Formula	System	Theory	Remark	Result
BH$_{3}$* → BH$_{2}$* + H* on acac-precovered Ru(0001) (2.5 acac/nm²)	1.59 nm² cell, acac: acetylacetonate	harmonic transition-state theory on RPBE//rev-vdW-DF2	-	log10 of the forward rate coefficient in s⁻¹ at 200 °C 13.0; log10 of the forward rate coefficient in s⁻¹ at 300 °C 13.1; log10 of the forward rate coefficient in s⁻¹ at 400 °C 13.1; log10 of the reverse rate coefficient in s⁻¹ per surface site at 300 °C, for unit coverages of the reacting species 11.7
dissociation of adsorbed NH$_{2}$ into adsorbed NH and H on Mo(110)	-	harmonic transition-state theory on r2SCAN+rVV10//rev-vdW-DF2	the same calculation in rev-vdW-DF2 missed its lab check on barriers	log10 of the forward rate coefficient in s⁻¹ at 200 °C 9.5; log10 of the forward rate coefficient in s⁻¹ at 300 °C 10.1; log10 of the forward rate coefficient in s⁻¹ at 400 °C 10.6; log10 of the reverse rate coefficient in s⁻¹ per surface site at 300 °C, for unit coverages of the reacting species 0.0
ring-opening step cyclo[C(CH2CH3)(O)CCCHCH]* -> CH3CH2C(C)(O)CHCHC* on the Rh(211) surface	-	harmonic transition-state theory on RPBE//rev-vdW-DF2	-	log10 of the forward rate coefficient in s⁻¹ at 200 °C 7.1; log10 of the forward rate coefficient in s⁻¹ at 300 °C 8.2; log10 of the forward rate coefficient in s⁻¹ at 400 °C 8.9; base-10 logarithm of the reverse reaction rate constant in s⁻¹ at 300 °C 3.0
the reaction RhCl(PF3)2* → RhCl(PF3)* + PF3* on Si-terminated MnP-type RhSi(011) (axes b < a < c)	-	harmonic transition-state theory on optB88-vdW//rev-vdW-DF2	the same calculation in rev-vdW-DF2 missed its lab check on barriers; it probably has a faster way to split	log10 of the forward rate coefficient in s⁻¹ at 200 °C 4.1; log10 of the forward rate coefficient in s⁻¹ at 300 °C 5.5; log10 of the forward rate coefficient in s⁻¹ at 400 °C 6.5; log10 of the reverse rate coefficient in s⁻¹ per surface site at 300 °C, for unit coverages of the reacting species 6.9; reactive sticking coefficient at 300 °C (log10) 0.0